Simulation summary

## Hf₄NiSn(101) surface (space group P4/mcc, No. 124), 6.3 Å film
DFT-r2SCAN results
mean nearest-neighbor separation: 2.663 Å
extent of the slab's atomic coordinates along the surface normal: 5.159 Å
minimum atomic pair distance r_min: 2.540 Å

## Pb4S3Se (space group P21/m), (010) surface, 8.4 Å film
DFT-PBEsol results
surface energy γ: 0.4 J m⁻²

## MgPd₄In₃ (space group I4/mmm, No. 139), neutral Pd-on-In antisite defect (PdIn) (8-fold site), 32-atom cell, from the pure elements
optB86b-vdW results
remark: doubtful: it includes the strain energy of another functional's geometry
E_f: 0.6 eV

## Sc₄Rh₃Cu(110) surface (space group P4/mmm, No. 123), 11.2 Å film
DFT-r2SCAN results
electron work function: 3.9 eV

## Ti5Rh4Pd (space group P4/mmm)
PET-MAD-S 1.6 (machine-learned potential) results
c44: 52.59 GPa
Poisson's ratio (Hill): 0.391
polycrystalline longitudinal sound velocity: 4.989 km s⁻¹
vt (polycrystal): 2.109 km s⁻¹
θD from elastic constants: 288.0 K

## WMo₂S₆, ultrathin sheet
DFT-r2SCAN results
electron affinity: 4.4 eV

## ScPd₇As₂ (space group I4/mmm, No. 139)
DFT-PBEsol results
formation energy per atom: -0.6 eV per atom

## MnCu₂Zn₆(100) surface (space group C2/m, No. 12), 10.5 Å film
r2SCAN+rVV10 results
remark: not the ground state
density of states within about 0.2 eV of the Fermi energy: 0.382 states/eV per atom
spin polarization near the Fermi level: -12.26 %
largest local spin magnetic moment μ_spin: 3.800 μB

## niobium disulfide (NbS₂) (space group P4₂/mnm, No. 136)
DFT-PBEsol results
average volume per atom: 20 Å³ per atom

## Cs₃H₂Br (space group P3̄m1, No. 164), neutral H self-interstitial (Hᵢ), 24-atom cell
DFT-r2SCAN results
maximum host-atom displacement: 2.047 Å

## SrMgPtGa₂(100) surface (space group Imm2, No. 44), 6.5 Å film
DFT-HSE06 results
remark: doubtful: it includes the strain energy of another functional's geometry
surface energy γ: 1.0 J m⁻²

## HfSnS₄ (space group C2/c, No. 15)
HSE06+D3 results
mean interlayer spacing ⟨d⟩: 6.080 Å

## ZrTi2N4 (space group Cmcm), Sb substituting for Ti, 1 in 12
DFT-r2SCAN results
cell parameter a: 2.991 Å
cell parameter along the b axis: 9.826 Å
cell length c: 9.998 Å
average distance from the dopant site to its 6 nearest neighbors: 2.104 Å
ΔV/V (per-atom volumes): 1.137 %

## ordered Mg₀.₁₂₅Hg₀.₂₅Zn₀.₆₂₅S (space group P3m1, No. 156)
DFT-r2SCAN results
cell parameter a: 3.910 Å
cell length c: 25.90 Å

## Ti2VMo2 (space group R-3m)
r2SCAN+SOC results
remark: doubtful: it includes the strain energy of another functional's geometry
formation energy per atom: -0.1 eV per atom

## In₃Al₂NP₄ (space group Cm, No. 8)
DFT-r2SCAN results
computed HOMO-LUMO energy gap ΔEHL: 0.020 eV

## ZrW₂MoN₂ (space group P4mm, No. 99)
r2SCAN+SOC results
density of states within about 0.4 eV of the Fermi energy: 0.544 states/eV per atom

## In₂AlN₃(112̄0) surface (space group P3̄m1, No. 164), 7.9 Å film
DFT-HSE06 results
remark: doubtful
electron work function: 4.8 eV

## HfGeO4 (space group I41/a)
r2SCAN+D3(BJ)-ATM results
computed largest energy gap near the Fermi level: 5.019 eV
computed HOMO-LUMO energy gap ΔEHL: 5.019 eV

## Zr2WMoS8 (space group Pm), neutral S vacancy (site 6 of 8), 24-atom cell, from the pure elements
r2SCAN+D3(BJ) results
E_f: 2.4 eV

## calcium chloride (CaCl₂), (101)-oriented slab, about 14 Å thick, with F for the outermost Cl
HISS results
electron affinity: 0.8 eV

## KTe3O6F (space group R-3), Sr substituting for K, 1 in 4
SOGGA results
ΔE_sub: -0.7 eV

## BaIrIn₂(001) surface (space group Cmcm, No. 63), 4.0 Å film
DFT-PBEsol results
density of states within about 0.2 eV of the Fermi energy: 1.004 states/eV per atom

## CsH₂I(010) surface (space group Pmmn, No. 59), 11.1 Å film
DFT-HSE06 results
computed direct band gap: 4.886 eV

## Y5SnS4 (space group I4/m), (100) surface, 13.3 Å film
DFT-r2SCAN results
mean nearest-neighbor separation: 2.733 Å
extent of the slab's atomic coordinates along the surface normal: 12.47 Å
minimum atomic pair distance r_min: 2.617 Å

## Au₂Sn₃(0001) surface (space group P6₃/mmc, No. 194), 19.7 Å film
rev-vdW-DF2 results
remark: doubtful
density of states within about 0.2 eV of the Fermi energy: 0.419 states/eV per atom

## LaNiSi₂(112̄0) surface (space group R3̄m, No. 166), 7.8 Å film
TM results
remark: doubtful: it includes the strain energy of another functional's geometry
surface energy γ: 1.5 J m⁻²

## Y3Ag3Si2Ge (space group P-62m), (10-10) surface, 12.1 Å film
DFT-r2SCAN results
density of states within about 0.2 eV of the Fermi energy: 0.211 states/eV per atom

## CoPt2Ni3 (space group Cm)
DFT (LDA) results
remark: doubtful: it includes the strain energy of another functional's geometry
formation energy per atom: 0.0 eV per atom

## MgZrN₂(110) surface (space group I4₁/amd, No. 141), 14.1 Å film
DFT (LDA) results
valence band maximum below the vacuum level: 4.3 eV

## In₃Ga₃As₄Sb₂ (space group Pmm2, No. 25), substitutional Sn on the Sb site (SnSb) (next to 4 In), 1 in 4
DFT-r2SCAN results
remark: doubtful
ΔE_sub: 0.7 eV

## MgPd₇Te₂ (space group I4/mmm, No. 139), neutral Te vacancy (VTe), 30-atom cell, from the pure elements
PET-OMat-S (machine-learned potential) results
E_f: 2.3 eV